{"formula": "MoCrP2", "sg": "Imm2", "xc": "DFT-r2SCAN", "formation enthalpy [eV atom⁻¹]": -0.54}
{"formula": "Cs₂KTiF₆", "sg": "#71", "xc": "r2SCAN+U", "formation enthalpy [eV atom⁻¹]": -3.38}